First-principles data

Compound & Case & Functional & Remark & Result \\
\hline
dimerized Si(100) slab (2×1 reconstruction, one terminal H per dimer atom) & band of the Mo-N stretch of N bonded to two C and Mo (mixed with the skeletal bend at Mo bonded to three N and Si; symmetric N-C stretch of CH3 bonded to N; one mode per cell) at the reacting site after the step Si-H* + Mo(NtBu)2(NMe2)2 → Si-Mo(NtBu)2(NMe2)* + HNMe2, simulation cell of 1.2 nm² & rev-vdW-DF2 & the product may have lower forms & harmonic vibrational frequency 570 cm⁻¹ \\
amorphous SiO₂ surface with 4.1 OH groups per nm² & band of the O-H stretch of hydrogen-bonded OH bonded to Si (one mode per cell) at the reacting site after the step O-H* + O-HfBr3* → (O)2HfBr2* + HBr (earlier: HfBr4 binds at O-H and loses Br as HBr), simulation cell of 1.5 nm² & r²SCAN+rVV10 & such values missed their lab check in r2SCAN+rVV10; one small patch, and a learned potential made the glass; the product may have lower forms & harmonic vibrational frequency 3569 cm⁻¹; harmonic wavenumber with deuterium substituted for hydrogen 2603 cm⁻¹ \\
hydroxylated monoclinic HfO₂(-111) with terminal and bridging OH densities of 2.3 and 2.3 nm⁻² respectively & band of the antisymmetric Mo-O stretch of O bonded to Hf and Mo (2 modes per cell) at the reacting site before the step O-MoO2Cl* + H2O → O-MoO2(OH)* + HCl (earlier: MoO2Cl2 binds at O-H and loses Cl as HCl), simulation cell of 1.3 nm² & DFT (PBEsol) & such values missed their lab check in r2SCAN+rVV10 & mean harmonic wavenumber weighted by IR intensity 807 cm⁻¹ \\
NH₂/NH-terminated β-Si₃N₄(0001) (6.0 NH₂ nm⁻², 6.0 NH nm⁻²) & band of the symmetric N-H stretch of hydrogen-bonded NH2 bonded to Ru and Si (one mode per cell) at the reacting site after the step Ru(dmbd)(CO)3 → Ru(dmbd)(CO)2* + CO (dmbd = 2,3-dimethylbutadiene), simulation cell of 1.5 nm² & rev-vdW-DF2 & such values missed their lab check in r2SCAN+rVV10; the product may have lower forms & harmonic vibrational frequency 3263 cm⁻¹ \\
Ru(0001), with a quarter layer of O in hcp hollows (2×2) & band of the umbrella of CH3 bonded to Pt (the higher in wavenumber of 2 such; one mode per cell) at the reacting site after the step Pt(MeCp)Me3 → C9H15Pt* + H* (Pt(MeCp)Me3 dissociates at a C-H bond of the ring's methyl), simulation cell of 1.0 nm² & r²SCAN+rVV10 & such values missed their lab check in r2SCAN+rVV10; the product may have lower forms & harmonic vibrational frequency 1277 cm⁻¹; harmonic wavenumber with deuterium substituted for hydrogen 977 cm⁻¹ \\
hydroxylated α-Al₂O₃(0001) (15.3 bridging OH/nm²) & band of the bend of CH bonded to two C and Ru (the 6th highest in wavenumber of 7 such; one mode per cell) at the reacting site after the step Ru(chd)(CO)3 → Ru(chd)(CO)2* + CO (chd = 1,3-cyclohexadiene), simulation cell of 1.4 nm² & r²SCAN+rVV10 & such values missed their lab check in r2SCAN+rVV10; the product may have lower forms & harmonic vibrational frequency 920 cm⁻¹ \\
bare Mo(110) & band of the in-plane vibration of H bonded to three Mo (the lower in wavenumber of 2 such; one mode per cell) at the reacting site after the step H2O → OH* + H* (H2O dissociates at a bond to H), 1.1 nm² cell & DFT (PBEsol) & such values missed their lab check in r2SCAN+rVV10; the product may have lower forms & harmonic vibrational frequency 755 cm⁻¹ \\
bare Ge(100), with buckled dimers (p(2×2)) & band of the antisymmetric deformation of CH3 bonded to C (mixed with the antisymmetric deformation of CH3 bonded to N; scissor of CH2 bonded to C and N; 9 modes per cell) at the reacting site after the step Hf(NEtMe)4 → Hf(NEtMe)3* + NEtMe*, 1.3 nm² cell & DFT (PBEsol) & another conformer than in r2SCAN+rVV10; the product may have lower forms & mean harmonic wavenumber weighted by IR intensity 1398 cm⁻¹ \\
indium monophosphide & Be_In–Si_In center, charge 0, Cs symmetry, local vibrational mode: the 12th highest of 12 found about its light atoms, in a phonon gap & r2SCAN meta-GGA & its lab check passed, but had no case like this; further local modes may be missing; the cell may be too small & harmonic frequency 205 cm⁻¹; harmonic vibrational frequency with silicon-30 substituted for the defect's silicon-28 atom 203 cm⁻¹ \\
4H-carborundum & N_C–O_C center, 4H polytype, charge -1, C1 symmetry, local vibrational mode: the 2nd highest of 2, in a phonon gap & PBEsol at r²SCAN's lattice & its lab check passed, but had no case like this & harmonic frequency 644 cm⁻¹ \\
2H-tungsten(IV) selenide & Mo_W–P_Se center, 2H polytype, at the measured lattice, charge -1, Cs symmetry, local vibrational mode: the 3rd highest of 4 & RPBE & - & harmonic frequency 330 cm⁻¹ \\
gallium mononitride & Sn_Ga–Nᵢ center, charge 0, C1 but nearly Cs symmetry, local vibrational mode: the highest of 4 & HSE06 at r²SCAN's lattice & - & harmonic frequency 1035 cm⁻¹ \\